Computed values

orthorhombic U4B3C5 (#25), uniaxial [100] strain of +1.2% / r2SCAN / maximum first-shell bond length around carbon: 1.577 Å / average strain perpendicular to the loading direction: -0.280 %
triclinic C7H10O5 (#1), at 1 GPa / r2SCAN+D3(BJ) / maximum first-shell bond length around carbon: 1.499 Å / volume change: -6.703 %
triclinic C8H12S4 (#2) / HSE06+D3 / maximum first-shell bond length around carbon: 1.611 Å
C14H6Br2O2 (P-1), at 2 GPa / rVV10 / maximum first-shell bond length around carbon: 1.474 Å / volume change: -8.881 %
Ge3Si2C (Cm), +2% biaxial strain in the (001) plane / r2SCAN / maximum first-shell bond length around carbon: 2.090 Å / (001) out-of-plane strain: -1.081 %
C8H6N2S6 (P21/c), at 0.5 GPa / HSE06+D3 / maximum first-shell bond length around carbon: 1.451 Å / volume change: -4.724 %
monoclinic C8H6Se2 (#14), at 6 GPa / r2SCAN+D3(BJ) / maximum first-shell bond length around carbon: 1.419 Å / volume change: -20.45 %
monoclinic C6H4BrNO3 (#14), at 3 GPa / HSE06+D3 / maximum first-shell bond length around carbon: 1.399 Å / volume change: -15.86 %
monoclinic Ge5C7 (#8), -1.2% isotropic strain within the (001) plane / r2SCAN / maximum first-shell bond length around carbon: 1.987 Å / (001) out-of-plane strain: 0.905 %
orthorhombic Hf3NbCN3 (#38), -0.5% isotropic strain within the (001) plane / r2SCAN / maximum first-shell bond length around carbon: 2.245 Å / (001) out-of-plane strain: 0.207 %
monoclinic VTi5C6 (#12), +1.5% isotropic strain within the (100) plane / r2SCAN / maximum first-shell bond length around carbon: 2.195 Å / (100) out-of-plane strain: -0.745 %
C6H2B2Cl2O4 (P-1), at 2 GPa / HSE06+D3 / maximum first-shell bond length around carbon: 1.390 Å / volume change: -13.16 %
C2H4Sb4 (P21/c), +1% biaxial strain in the (010) plane / r2SCAN+D3(BJ) / maximum first-shell bond length around carbon: 2.303 Å / (010) out-of-plane strain: -0.632 %
monoclinic C10H4N4S4 (#14), at 6 GPa / HSE06+D3 / maximum first-shell bond length around carbon: 1.429 Å / volume change: -22.01 %
orthorhombic Zr2Mo2CN3 (#44) / r2SCAN / maximum first-shell bond length around carbon: 2.345 Å
monoclinic Si2C3 (#12), uniaxial [100] strain of +2% / r2SCAN / maximum first-shell bond length around carbon: 1.944 Å / average strain perpendicular to the loading direction: -0.269 %